r2SCAN predicts that crystalline Hf3Ta on amorphous HfSiO4 with 7 O/nm² between them (remark: a learned potential made the glass) has a work function Φ of the detached electrode of 3.850 eV and a work per unit area to separate the interface without relaxation of 1.624 J/m².
r2SCAN gives the crystalline Zr3TaC4/ZrO2 interface, interfacial oxygen 7 nm⁻² (remark: a learned potential made the glass) a work function Φ of the detached electrode of 4.951 eV.
r2SCAN gives the Be/Al2O3 interface (remark: a learned potential made the glass) a work function Φ of the detached electrode of 4.172 eV and a work per unit area to separate the interface without relaxation of 2.410 J/m².
r2SCAN predicts that the largely disordered Cd3Ir/ZrO2 interface, interfacial oxygen 4.5 nm⁻² (remark: a learned potential made the glass) has a work function Φ of the detached electrode of 5.113 eV.
r2SCAN predicts that the In3Ir/Al2O3 interface (remark: a learned potential made the glass) has a work function Φ of the detached electrode of 4.014 eV and a work per unit area to separate the interface without relaxation of 0.484 J/m².
r2SCAN predicts that the crystalline NbTaC2/Al2O3 interface, interfacial oxygen 2 nm⁻² (remark: a learned potential made the glass) has a work function Φ of the detached electrode of 5.427 eV and a work per unit area to separate the interface without relaxation of 2.711 J/m².
r2SCAN predicts that crystalline Ru3Ir on amorphous HfO2 with 2 O/nm² between them (remark: a learned potential made the glass) has a work function Φ of the detached electrode of 5.659 eV and a work per unit area to separate the interface without relaxation of 2.012 J/m².
r2SCAN gives the crystalline Nb3W/Al2O3 interface (remark: a learned potential made the glass) a work function Φ of the detached electrode of 4.561 eV and a work per unit area to separate the interface without relaxation of 2.965 J/m².
r2SCAN predicts that Ti3Tl on amorphous ZrO2 (remark: a learned potential made the glass) has a work function Φ of the detached electrode of 3.510 eV and a work per unit area to separate the interface without relaxation of 2.917 J/m².
r2SCAN predicts that the crystalline Ta3Hf/Al2O3 interface, interfacial oxygen 4.5 nm⁻² (remark: a learned potential made the glass) has a work function Φ of the detached electrode of 4.281 eV and a work per unit area to separate the interface without relaxation of 2.341 J/m².
r2SCAN gives the crystalline MoN/HfO2 interface (remark: a learned potential made the glass) a work function Φ of the detached electrode of 3.716 eV and a work per unit area to separate the interface without relaxation of 2.078 J/m².
r2SCAN predicts that the crystalline WZr/HfSiO4 interface (remark: a learned potential made the glass) has a work function Φ of the detached electrode of 3.832 eV and a work per unit area to separate the interface without relaxation of 3.117 J/m².